Computed values

When Zn at the Nb position (ZnNb) in intermetallic NbAu2 in P6/mmm, No. 191 (substituted fraction x = 1/9) is calculated with r2SCAN+SOC (remark: doubtful), the substitutional energy is 1.1 eV.
We ran PET-OMat-S (machine-learned potential) on intermetallic MgY2Rh3 in P-3m1, No. 164 and found that its G_VRH is 39.99 GPa, its E_VRH is 106.6 GPa, its elastic constant C11 is 161.6 GPa, its elastic constant C12 is 82.13 GPa, its elastic constant C13 is 76.63 GPa and its elastic constant C33 is 164.3 GPa.
When Ti substituting for Mo in MoCoNi2Si5 in I-4m2 (1 in 5) is calculated with hybrid DFT (HSE06), the average DOS within approximately ±0.4 eV of the Fermi level is 0.271 states/eV per atom.
When the (010) surface of silver zinc indium sulfide (Ag2ZnIn2S5) in Cm, No. 8 (d_slab = 6.0 Å) is calculated with optPBE-vdW, the ionisation energy is 5.2 eV.
When the (110) AsIn2Sb surface in I-42d, No. 122 (d_slab = 11.2 Å) is calculated with DFT (r2SCAN), the γ_surf is 0.5 J/m2.
When Cl2HgO2PbSn in Cm, No. 8 is calculated with hybrid DFT (HSE06), the calculated electronic band gap is 2.9 eV.
We ran DFT (r2SCAN) on intermetallic BaMn2Bi2 in P2_1/m, No. 11 (remark: not the ground state) and found that its B0 is 38 GPa.
We ran SevenNet-0 (machine-learned potential) on the (100) surface of europium palladium germanide (EuPdGe3) in I4mm, No. 107 (d_slab = 6.6 Å) and found that its γ_surf is 0.6 J/m2.
We ran DFT (r2SCAN) on Zn substituting for Cu in Au2CuAlTe4 in I-42m (1 in 4) and found that its average DOS within approximately ±0.4 eV of the Fermi level is 0.474 states/eV per atom.
When intermetallic NiPtBi2 in P-3m1, No. 164 is calculated with PET-OMat-S (machine-learned potential) (remark: without LO-TO splitting), the maximum zone-center phonon frequency (no LO-TO splitting) is 195 cm-1.
When Co4Ge3SiV2 in Amm2, No. 38 is calculated with hybrid DFT (HSE06) (remark: doubtful: the cell isn't fully relaxed), the enthalpy of formation is -0.1 eV per atom.
We ran MACE-MPA-0 (machine-learned potential) on the neutral Cl vacancy (VCl) (site 2 of 2) in potassium thallium chloride (K2TlCl3) in Immm, No. 71 (30-atom cell, μi = μi(pure element)) and found that its ΔEf is 3.2 eV.
When intermetallic Ta2Ru3 in I4/mmm, No. 139 is calculated with DFT (LDA), the average DOS within approximately ±0.2 eV of the Fermi level is 0.723 states/eV per atom.
We ran SevenNet-l3i5 (machine-learned potential) on intermetallic Ba3SrPt4In8 in Cm, No. 8 and found that its B0 is 35 GPa.
When neutral O in an interstitial position (O(i)) in barium magnesium aluminum arsenide (Ba2MgAl2As4) in C2/m, No. 12 (36-atom cell, μi = μi(pure element)) is calculated with DFT (r2SCAN), the ΔEf is -2.6 eV.
We ran DFT (LDA) on scandium vanadium oxide (Sc2V2O7) in C2/m, No. 12 and found that its net magnetization is 0.2 μB/atom.
When PdSSe in P3m1, No. 156 is calculated with HSE06+D3(BJ), the average DOS within approximately ±0.4 eV of the Fermi level is 0.244 states/eV per atom.
When the (100) intermetallic PtAg2 surface in P2/m, No. 10 (d_slab = 13.9 Å) is calculated with DFT (r2SCAN), the calculated electronic band gap is 0.0 eV.
When the (10-11) surface of barium silicide (BaSi2) in P6/mmm, No. 191 (d_slab = 14.5 Å) is calculated with DFT (LDA), the average DOS within approximately ±0.2 eV of the Fermi level is 0.432 states/eV per atom.
When the (001) surface of Nb4Au in C2/m (5.4 Å film) is calculated with DFT (r2SCAN), the mean NN distance is 2.618 Å, the film thickness (nucleus to nucleus) is 4.043 Å and the minimum atomic pair distance r_min is 2.569 Å.
When Mg at the Sn position (MgSn) in palladium tin germanide (Pd5SnGe) in P4/mmm, No. 123 (substituted fraction x = 1/4) is calculated with optPBE-vdW (remark: doubtful: it includes the strain energy of another functional's geometry), the substitutional energy is -0.4 eV.
When N at the C position (NC) (site 2 of 6) in hafnium tantalum niobium carbide (Hf3Ta2NbC6) in Pmm2, No. 25 (16.7% N doping) is calculated with AM05, the average DOS within approximately ±0.4 eV of the Fermi level is 0.291 states/eV per atom.
We ran AM05 on chromium tin selenide (Cr4SnSe8) in R-3m, No. 166 and found that its average DOS within approximately ±0.4 eV of the Fermi level is 0.518 states/eV per atom, its spin polarisation in the vicinity of the Fermi level is 81.07 % and its highest spin moment of any atom is 2.891 μB.
We ran DFT-PBEsol on Al at the Ga position (AlGa) (next to 4 Ni and 8 Rh) in intermetallic Rh4NiAuGa2 in P4/mmm, No. 123 (substituted fraction x = 1/8) and found that its lattice constant a is 4.001 Å, its unit-cell parameter c is 6.818 Å, its average distance from the dopant site to its 12 nearest neighbors is 2.631 Å and its ΔV/V (per-atom volumes) is -0.079 %.